Simulation summary

With RPBE//rev-vdW-DF2, we obtain for the MoOI₄/Mo(321) adsorption system (remark: the same calculation in rev-vdW-DF2 missed its lab check; some starts fell apart, so it may be short-lived) an adsorption energy (negative if bound) of -5.84 eV and a formation energy (against Mo(s), HI(g), H2O(g) and H2(g)) of -6.74 eV.
Calculations on acetylacetone (enol) adsorbed on Ge(100)-(2×1), with one Cl on each dimer atom (molecular adsorption, coverage 0.78 nm⁻²) with RPBE-D3//r2SCAN+rVV10 (remark: not checked against measurements) yield an adsorption energy (negative if bound) of -0.35 eV.
Calculations on RuCp2 adsorbed on Ru(0001) precovered with 7.5 NH per nm² (periodic surface cell of 1.59 square nanometres) with r2SCAN+rVV10//rev-vdW-DF2 (remark: the same calculation in rev-vdW-DF2 missed its lab check on clean surfaces) yield an adsorption energy (negative if bound) of -1.03 eV.
Calculations on AlCl₃ on the mixed aluminum/rhodium-terminated RhAl (110) surface with rev-vdW-DF2 (remark: this method missed its lab check) yield an adsorption energy (negative if bound) of -1.94 eV and a formation energy (against Al(s), HCl(g) and H2(g)) of -4.94 eV.
Calculations on SiMe3(NMe2) adsorbed on bare hexagonal La2O3(0001) (coverage 0.83 per nm², intact) with r2SCAN+rVV10 (remark: not checked against measurements) yield an adsorption energy (negative if bound) of -0.95 eV.
With r2SCAN+rVV10 in VASP, we obtain for adsorbed NH₃ on clean GaSb(110) (molecular adsorption, coverage 0.63 nm⁻²) (remark: this method missed its lab check) an adsorption energy (negative if bound) of -1.21 eV.
With rev-vdW-DF2//r2SCAN+rVV10, we obtain for BF3 adsorbed on AlN(0001), with NH2 on three in four of the top Al atoms and NH3 on the rest (coverage 1.00 per nm², intact) (remark: not checked against measurements; the slab has an unscreened polarization field) an adsorption energy (negative if bound) of -1.00 eV.
Calculations on NMe3 adsorbed on amorphous HfO2 with 6.7 OH per nm² (molecular adsorption, coverage 0.84 nm⁻²) with ωB97M-V//r2SCAN+rVV10 (remark: not checked against measurements; one small patch, and a learned potential made the glass) yield an adsorption energy (negative if bound) of -1.31 eV.
Calculations on bare 4H-SiC(112̄0) with adsorbed AlCl₃ (molecular adsorption, coverage 0.93 nm⁻²) with RPA@PBEsol//r2SCAN+rVV10 (remark: not checked against measurements; counts from the monomer, though the vapour can be largely dimers) yield an adsorption energy (negative if bound) of -3.33 eV.
Calculations on EtSH adsorbed on fluorinated bixbyite In2O3(111), with 3.4 bridging F per nm² (coverage 0.56 per nm², intact) with r2SCAN+rVV10 (remark: not checked against measurements) yield an adsorption energy (negative if bound) of -1.18 eV.
Calculations on SiH3(NEt2) adsorbed on Si0.5Ge0.5(100)-(2×1), with one H on each dimer atom (molecular adsorption, coverage 0.82 nm⁻²) with HSE06-D3//r2SCAN+rVV10 (remark: not checked against measurements; one random arrangement of the alloy) yield an adsorption energy (negative if bound) of -0.61 eV.
With HSE06-D3//r2SCAN+rVV10, we obtain for SiH2(NHtBu)2 adsorbed on a free monolayer of MoS2 (coverage 0.72 per nm², intact) (remark: not checked against measurements) an adsorption energy (negative if bound) of -0.93 eV.
Calculations on H₂O adsorbed at the bare WC(0001) surface terminated by W atoms (molecular adsorption, coverage 1.14 nm⁻²) with vdW-DF2 (remark: the same calculation in r2SCAN+rVV10 missed its lab check) yield an adsorption energy (negative if bound) of -0.57 eV.
With rev-vdW-DF2, we obtain for AlBr3 adsorbed on Al-terminated Al3Ta(110) (remark: this method missed its lab check) an adsorption energy (negative if bound) of -2.43 eV and a formation energy (against Al(s), HBr(g) and H2(g)) of -5.43 eV.
Calculations on Co(MeCp)2 adsorbed on α-cristobalite SiO2(101) with 4.9 single silanols per nm² (molecular adsorption, coverage 0.61 nm⁻²) with r2SCAN+rVV10 (remark: this method missed its lab check) yield an adsorption energy (negative if bound) of -0.79 eV.
Calculations on cyclo[CH2CH2CH2CH2CH2CH2] adsorbed on Ru/Si-terminated CsCl-type RuSi(110) with optB88-vdW//rev-vdW-DF2 (remark: the same calculation in rev-vdW-DF2 missed its lab check) yield an adsorption energy (negative if bound) of -0.64 eV and a formation energy (against CH4(g) and H2(g)) of 3.19 eV.
Calculations on HBr on rutile TiO₂(110) with a fluorinated surface of 5.2 terminal and 5.2 bridging F per nm² (molecular adsorption, coverage 0.87 nm⁻²) with rev-vdW-DF2//r2SCAN+rVV10 (remark: not checked against measurements; depends on the slab's thickness; the surface is metastable, as it has a lower form) yield an adsorption energy (negative if bound) of -0.17 eV.
With RPBE-D3//r2SCAN+rVV10, we obtain for CF₃COOH on amorphous Al₂O₃ with 7.2 OH/nm² (molecular adsorption, coverage 0.90 nm⁻²) (remark: not checked against measurements; one small patch, and a learned potential made the glass; the surface is metastable, as it has a lower form; at best metastable, as a reacted form is lower in r2SCAN+rVV10) an adsorption energy (negative if bound) of -1.12 eV.
Calculations on CH3CCH adsorbed on Si-terminated Mo5Si3(110) with RPBE//rev-vdW-DF2 (remark: the same calculation in rev-vdW-DF2 missed its lab check) yield an adsorption energy (negative if bound) of -1.80 eV and a formation energy (against CH4(g) and H2(g)) of 3.17 eV.
With ωB97M-V//r2SCAN+rVV10, we obtain for OH adsorbed on Si(100)-(2×1) with one NH₂ and one H per dimer, all NH₂ on the same side of the row (molecular adsorption, coverage 0.85 nm⁻²) (remark: not checked against measurements; a bond of the surface opens) an adsorption energy (negative if bound) of -2.82 eV.
With RPBE//rev-vdW-DF2, we obtain for CH₃CH₂CH₂N(CH₃)CH₃ on the mixed nickel/silicon-terminated NiSi (111) surface (remark: the same calculation in rev-vdW-DF2 missed its lab check) an adsorption energy (negative if bound) of -0.21 eV and a formation energy (against CH4(g), NH3(g) and H2(g)) of 4.54 eV.
Calculations on H2S adsorbed on fluorinated MgO(111), with 13.1 bridging F per nm² (molecular adsorption, coverage 1.09 nm⁻²) with HSE06-D3//r2SCAN+rVV10 (remark: not checked against measurements) yield an adsorption energy (negative if bound) of -0.21 eV.
With vdW-DF2, we obtain for H₂S on the bare iridium (111) surface (molecular adsorption, coverage 0.98 nm⁻²) (remark: the same calculation in r2SCAN+rVV10 missed its lab check; at best metastable, as a reacted form is lower in r2SCAN+rVV10) an adsorption energy (negative if bound) of -0.67 eV.
With vdW-DF2, we obtain for HBr adsorbed at the bare TiN(111) surface terminated by Ti atoms (molecular adsorption, coverage 1.08 nm⁻²) (remark: the same calculation in r2SCAN+rVV10 missed its lab check; at best metastable, as a reacted form is lower in r2SCAN+rVV10) an adsorption energy (negative if bound) of -0.32 eV.